Relaxed structures from a DFT study of the reaction O-WCl4* + BH3 → O-WHCl3* + BH2Cl (ligand swap with a co-reactant; following O-H* + WCl5 → O-WCl4* + HCl; the grafted W is bonded to one O and one OH of the surface) on α-cristobalite SiO2(101) with 4.9 single silanols per nm²

They can include metastable forms and reference structures, such as a clean host or a free molecule. Learned potentials proposed many of the starting structures, and made any amorphous part.

A slab (BCl4H18O64Si32W, net moment 1 μB), relaxed in r2SCAN+rVV10 with the first 40 atoms held:
120
Lattice="12.8567 0 0 -2.0524 12.6918 0 0 0 27.5" pbc="T T F"
H 7.08 2.814 6
H 3.353 5.987 6
H -0.375 9.16 6
H 8.755 12.333 6
H 1.73 0.184 6.474
H 10.859 3.357 6.474
H 7.132 6.53 6.474
H 3.405 9.703 6.474
O 5.86 1.102 7.332
O 2.133 4.275 7.332
O 11.262 7.448 7.332
O 7.535 10.621 7.332
Si 6.589 2.542 7.355
Si 2.862 5.715 7.355
Si -0.866 8.888 7.355
Si 8.264 12.061 7.355
Si 2.254 0.294 7.843
O 9.266 0.518 7.774
Si 11.383 3.467 7.843
O 5.539 3.691 7.774
Si 7.656 6.64 7.843
O 1.812 6.864 7.774
Si 3.929 9.813 7.843
O 10.942 10.037 7.774
O 0 2.816 7.898
O 9.129 5.989 7.898
O 5.402 9.162 7.898
O 1.675 12.335 7.898
Si 5.232 0.017 8.345
O 2.383 1.84 8.29
Si 1.505 3.19 8.345
O 11.512 5.013 8.29
Si 10.634 6.363 8.345
O 7.785 8.186 8.29
Si 6.907 9.536 8.345
O 4.058 11.358 8.29
O 7.806 2.577 8.414
O 4.078 5.75 8.414
O 0.351 8.923 8.414
O 9.48 12.096 8.414
Si 1.647 8.063 8.842
Si 9.103 1.716 8.864
O 10.407 2.67 8.866
Si 5.377 4.896 8.861
O 6.683 5.845 8.863
O 2.95 9.02 8.866
Si 10.785 11.238 8.854
O -0.775 12.2 8.861
O 5.221 0.676 9.821
O 1.503 3.838 9.818
O 10.629 6.996 9.828
O 6.994 10.181 9.815
O 1.412 7.457 10.316
O 8.899 1.148 10.371
O 5.178 4.383 10.384
O 10.662 10.647 10.353
O 5.508 8.494 11.164
Si 6.312 9.897 11.238
Si 4.56 0.473 11.272
O 0.012 2.222 11.26
Si 0.815 3.628 11.258
O 9.232 5.319 11.292
Si 9.978 6.761 11.284
O 1.671 11.774 11.267
O 5.257 11.097 11.511
O -0.179 4.854 11.589
O 8.948 7.96 11.622
O 3.597 1.697 11.66
Si 1.924 7.69 11.83
Si 9.356 1.322 11.922
Si 5.642 4.595 11.927
Si 11.078 10.906 11.9
O 3.399 7.075 12.01
O 2.065 9.282 12.107
O 10.84 0.747 12.161
O 7.105 3.97 12.153
O -1.671 12.483 12.21
O 9.418 2.877 12.338
Si 4.915 7.526 12.323
O -0.307 10.319 12.267
Si 1.259 10.644 12.339
O 5.756 0.39 12.36
Si 12.386 1.151 12.387
O 1.985 3.659 12.37
Si 8.657 4.3 12.425
O 5.758 6.152 12.359
O 11.151 6.828 12.393
O 7.421 9.92 12.405
Si 4.995 12.181 12.668
Si 3.307 2.837 12.787
Si -0.391 5.967 12.753
O 0.892 6.954 12.822
Si 8.772 9.09 12.783
O 10 10.143 12.814
O 8.323 0.457 12.852
O 4.586 3.818 12.874
O 5.074 8.429 13.672
O 1.767 11.252 13.806
O -0.237 1.785 13.863
O 8.846 4.989 13.885
H 4.883 10.283 13.907
O 4.568 11.218 13.985
H 0.667 1.763 14.205
O 2.886 2.185 14.209
H 9.743 5.022 14.243
O -0.739 5.271 14.176
O 8.665 8.426 14.246
H 8.393 7.506 14.319
H -0.209 4.531 14.484
H 4.811 8.043 14.536
H 3.564 1.781 14.769
H 3.317 6.554 15.173
Cl 2.236 8.846 15.287
W 2.76 11.265 15.366
Cl 5.391 0.811 15.493
B 3.455 7.38 16.039
H 4.541 7.91 16.099
Cl 1.035 11.546 16.785
Cl 4.321 10.664 16.886
H 2.975 7.138 17.103
